Calculated properties

When the recoil ejection of Hf(OH) from the surface of amorphous HfO2, OH-terminated at 6.7 per nm² (kick along the outward normal to the group Hf(OH) as a whole, which has 6 Hf-O bonds to the surface and whose Hf lies 2.22 Å below the highest atom, 1.19 nm² cell at 0 K, one trajectory after a recoil of 14.71 eV, the departing fragment being the kicked atoms with any ligands that hung on them, less any that have broken away) is calculated with r2SCAN molecular dynamics (remark: may be off, as the trajectory didn't conserve energy well; a learned potential made the glass), the fragment rise at 14.8 fs is 0.55 Å, the fragment rise at 28.3 fs is 1.00 Å, the fragment rise at 46.3 fs is 1.53 Å, the fragment rise at 64.3 fs is 2.01 Å, the fragment rise at 85.3 fs is 2.53 Å and the fragment rise at 112.3 fs is 3.02 Å. We ran HSE06 ΔSCF on r2SCAN+rVV10 geometries on an O atom (in C5H7CuO2; bonded to C and Cu; one of 2 alike) of the adsorbed product of the step O-H* + Cu(acac)2 → O-Cu(acac)* + Hacac on α-cristobalite SiO2(101) with 4.9 single silanols per nm² (coverage 0.61 per nm²) (remark: not checked against measurements; the product may have lower forms) and found that its O 1s core-level shift with respect to O bound to 2 H atoms in gaseous H2O is -1.97 eV. We ran ωB97X-D3(BJ) on an intermediate of the gas-phase reaction Ru(C2H5)Cp(CO)2 + SiH3OH → Ru(OSiH3)Cp(CO)2 + C2H6 (singlet, in which the incoming O or N is bound to a CO's carbon; second reactant: a molecular model of a lone silanol, in its smallest model; surface modeled: silica) and found that its Mayer bond index of the additional O–Si bond joining the two reactants is 0.13 and its sum of Hirshfeld charges on the atoms of the first reactant is 0.12 e. When an O atom (neighbours Zn at 1.89 Å (which has 4 O), Zn at 1.89 Å (4 O), Zn at 1.94 Å (4 O); 2.55 Å from the defect) at interstitial H (charge -1; as H on metal; nearest metals Zn at 1.6 Å, Zn at 1.7 Å, Zn at 2.4 Å, Zn at 2.4 Å and Zn at 3.0 Å) in amorphous Ga-Zn oxide (Ga:Zn = 1:5) is calculated with DFT-r2SCAN (remark: such values missed their lab check; a learned potential made the glass; usually not the lowest form at this charge), the nuclear quadrupole coupling constant C_Q of ¹⁷O is 4.56 MHz and the asymmetry η_Q of the quadrupole coupling tensor is 0.70. We ran HSE06 ΔSCF on r2SCAN+rVV10 geometries on an S atom (in CH3S; bonded to C, and to 2 Zr of the surface; accepting an H bond from O) of reacted MeSH (split into CH3S (on Zr) and H (on O)) on bare monoclinic ZrO2(-111) (coverage 0.75 per nm²) (remark: not checked against measurements; other products may be lower) and found that its core-level S 2p3/2 binding-energy shift (relative to S bonded to H and C in gaseous MeSH) is -2.78 eV. We ran ωB97M-V with measured sublimation enthalpies and rev-vdW-DF2's formation energy of the solid on the reaction Ni(iPr-dad)2(g) + 2 SiH2I2(g) → NiSi2(s) + 2 iPr-dad(g) + 2 H2(g) + 2 I2(g) (iPr-dad: 1,4-diisopropyl-1,4-diazabutadiene) (remark: this method missed its lab check) and found that its enthalpy of reaction at 298 K is 1.71 eV. When a substrate-free (01-11) slab of 6 cation planes cut from hexagonal La2O3 (space group P-3m1) (indexed on a 3.9 × 3.9 × 6.1 Å cell, 2×1 cell, with 2 × (O added as a peroxide) on each face per 55 Å² cell) is calculated with one-shot HSE06 on r2SCAN+rVV10 orbitals and geometries (remark: not checked against measurements; the k-mesh can miss a band edge), the ionization energy averaged over both surfaces is 6.64 eV, the mean electron affinity of the two faces is 1.36 eV and the calculated VBM–CBM gap (counting any surface states) is 5.28 eV. When substitutional Pd at a top-layer Si site of the Si-terminated IrSi(011) surface (axes b < a < c) is calculated with RPBE on rescaled rev-vdW-DF2 geometries (remark: the same calculation in rev-vdW-DF2 missed its lab check on pure metals; reference state: a whole plane shifted sideways, so it may depend on the slab's size), the E_segr from a like site at 4.5 Å depth to this site (negative if exothermic) is -1.27 eV. When O_i near the Al2O3/Al0.25Ga0.75N(0001) interface (5.4 Å into the Al0.25Ga0.75N from interface 2, the N face, (000-1), of Al0.25Ga0.75N against Al2O3, bonded to 2 Al + 2 Ga at charge +2, bonded to 2 Al + 1 N at charge 0) is calculated with DFT-HSE06 (remark: one site in one model; a metastable level; includes a wider rearrangement of the stack; the defect moves or rebonds away from this site; this method missed its lab check), the (+2/+1) charge transition level above the VBM of Al0.25Ga0.75N is 1.48 eV, the trap depth below the Al0.25Ga0.75N conduction band edge, +2/+1 transition is 2.24 eV, the (+2/+1) charge transition level above the a-Al2O3 VBM is 2.53 eV, the CTL (+2/+1) depth below the a-Al2O3 CBM is 2.91 eV, the (+1/0) charge transition level above the VBM of Al0.25Ga0.75N is 1.28 eV and the trap depth below the Al0.25Ga0.75N conduction band edge, +1/0 transition is 2.44 eV. We ran HSE06 on r2SCAN geometries on an O atom (bonded to 1 In and 2 Zn at 1.92 to 2.07 Å) in amorphous In-Zn-O with In:Zn = 1:2 (defect-free, quenched sample 3) (remark: such values missed their lab check; a learned potential made the glass) and found that its nuclear quadrupole coupling constant C_Q of ¹⁷O is 4.63 MHz. When a ferromagnetic Ni(111) slab with one Ta-for-Ni substitution 2.0 Å below the surface is calculated with r2SCAN+rVV10 on rescaled rev-vdW-DF2 geometries (remark: the same calculation in rev-vdW-DF2 missed its lab check on pure metals), the substitution energy ΔE_sub (Ta source: solid Ta, Ni sink: bulk ferromagnetic Ni) is -0.70 eV and the E_segr from a like site at 4.0 Å depth to this site (negative if exothermic) is -0.19 eV. When the reaction SiH(NMe2)3 → SiH(NMe2)2* + NMe2* (dissociative adsorption) on clean amorphous InGaZnO4 surface (1.16 nm² cell) is calculated with r2SCAN+rVV10 (remark: one patch of a glass that a learned potential made), the TS bond length of the new Si-O bond is 1.70 Å, the TS bond length of the new N-In bond is 2.17 Å and the saddle-point distance R(Si···N) of the bond broken in the reaction is 2.51 Å. We ran HSE06//r2SCAN+rVV10 on the removal of one surface atom as ZnBr2(g) on initially bare wurtzite ZnO(10-10), after replacing 3.0 O per nm² by 2 Br each (1.34 nm² cell) (remark: not checked against measurements; a rebuilt layer, which a real surface needn't reach; an upper bound) and found that its minimum removal energy over the sites sampled, any ligands coming from the surface is 1.82 eV. When Ni2Al3 (space group P-3m1) (D513 structure, in tension along [0001], other stresses relaxed) is calculated with RPBE, the true stress at 15% tensile strain is 19.0 GPa, the true stress at 17.5% tensile strain is 19.9 GPa, the true stress at 20% tensile strain is 20.2 GPa, the true stress at 22.5% tensile strain is 20.0 GPa and the true stress at 25% tensile strain is 19.4 GPa. We ran transition-state theory with Eckart tunneling on ωB97M-V//ωB97X-D3(BJ) on the gas-phase oxygen transfer IrCl(CO)3 + N2O → IrOCl(CO)3 + N2 (remark: this method missed its lab check on rates; part of the path wasn't followed, so the barrier may be higher; a far lower saddle may exist) and found that its high-pressure-limit log₁₀(reaction efficiency per collision) at 100 °C is -30.4, its high-pressure-limit log₁₀(reaction efficiency per collision) at 200 °C is -24.7, its high-pressure-limit log₁₀(reaction efficiency per collision) at 300 °C is -21.0 and its high-pressure-limit log₁₀(reaction efficiency per collision) at 400 °C is -18.4. We ran r2SCAN+rVV10 on (Ca, Zr) co-doped layered hexagonal AlN with 16.7% Ca and 16.7% Zr on the cation sites, layers held flat (clamped to the wurtzite phase's (0001) plane at -2% biaxial strain, one quasi-random Al32Ca8Zr8N48 cell) (remark: not checked against measurements) and found that its a-axis length is 3.240 Å and its unit-cell edge c is 4.861 Å. We ran rev-vdW-DF2 with spin-orbit coupling on a bilayer of PtSSe (Se-Pt-S from the bottom) on H-MoTe2 in AbA BaC stacking (sites lettered from the bottom, anions in capitals, strained to a common lattice) (remark: not checked against measurements) and found that its calculated VBM–CBM gap is 0.74 eV. When the reaction HF* → F* + H* on Al-terminated Al3Ta(110) precovered with 17.2 F per nm² (1.4 nm² cell) is calculated with optB88-vdW//rev-vdW-DF2 (remark: not checked against measurements; the surface itself rearranges; the layer rearranges into a lower form than its reference; the layer has a lower arrangement that the search missed; may include a further rebuilding of the surface; the layer is metastable), the ΔE of reaction with adsorbates at infinite separation is -1.10 eV. When NH3* + Cl* -> NH2* + HCl* on Si/Ti-terminated C54 TiSi2 (131) (lattice parameters a < b < c) is calculated with rev-vdW-DF2 (remark: this method missed its lab check; freeing the products takes more than this barrier; a reactant or product has no intact minimum), the transition-state energy relative to the separately adsorbed reactants is 2.18 eV. We ran RPBE on an isolated Ti adatom on Ir(111) under 1.5% biaxial compressive strain (remark: not checked against measurements) and found that its adatom migration barrier for hopping in the most favorable direction is 0.365 eV. When an I atom (bonded to Hf) of intact adsorbed HfI4 on amorphous Si2N2O slab with 1.7 NH2/nm², 3.4 OH/nm² and 3.4 NH/nm² on its surface (coverage 0.85 per nm²) is calculated with PBEsol ΔSCF on r2SCAN+rVV10 geometries (remark: its lab check passed, but had no case like this; one small patch, and a learned potential made the glass; the surface is metastable, as it has a lower form; a bond of the surface opens), the I 3d5/2 binding energy (referenced to the vacuum level of the adsorbate-free surface, calibrated to one measured line) is 623.17 eV. We ran r2SCAN with half a core hole on an O atom (neighbours In at 2.13 Å (which has 5 O), In at 2.14 Å (6 O), In at 2.26 Å (5 O)) in amorphous In2O3 (defect-free, quenched sample 5, 1 eV broadening, energy scale calibrated to ZnO's measured peak) (remark: not checked against measurements; a learned potential made the glass) and found that its O K-edge XAS peak cross-section (1st of 4 peaks) is 0.96 Mb, its peak absorption cross section at the oxygen K edge (2nd peak out of 4) is 0.99 Mb, its O K-edge XANES peak cross-section (peak 3 of 4) is 0.73 Mb and its O K-edge XAS peak cross-section (peak 4 of 4) is 0.45 Mb. When Pt(CO)(ads) → Pt(ads) + CO(ads) on Pt(111) is calculated with RPBE//rev-vdW-DF2 (remark: this method puts whole depositions too far uphill), the ΔE of reaction with adsorbates at infinite separation is 0.54 eV. We ran r2SCAN-D4/SMD//B3LYP-D4 on the aqueous cleavage of the Si-N bond of Si(OH)2F-NHSiH3 (a cluster model of silicon nitride) by H2PO4⁻ (3 further explicit waters, etchant at 1 mol/L, associative path) (remark: this method missed its lab check) and found that its Gibbs free energy of the product complex relative to the separated reactants at 25 °C is -37.7 kJ mol⁻¹.